{"compound": "amorphous InGaZnO4 of low density (5.53 g/cm³)", "system": "O atom (of a hydroxyl; neighbours In at 2.09 Å (which has 5 O), In at 2.18 Å (5 O); H at 0.968 Å; 0.97 Å from the defect) at interstitial H (charge +1; as a hydroxyl; nearest metals In at 2.5 Å, In at 2.6 Å, Ga at 2.9 Å, In at 3.2 Å and In at 3.5 Å), 1 eV broadening, energy scale calibrated to ZnO's measured peak", "method": "r2SCAN with a full core hole", "remark": "such values missed their lab check; a learned potential made the glass", "X-ray absorption onset E_onset at the O K edge (0.25 Mb criterion) [eV]": 533.12, "absorption-weighted mean photon energy ⟨E⟩ at the O K edge from 528 to 548 eV [eV]": 539.17, "O K-edge NEXAFS peak position (1st of 3) [eV]": 535.6, "E_peak (O K-edge XAS, 2nd of 3 peaks) [eV]": 538.7, "energy of the 3rd of 3 absorption maxima at the oxygen K edge [eV]": 541.9}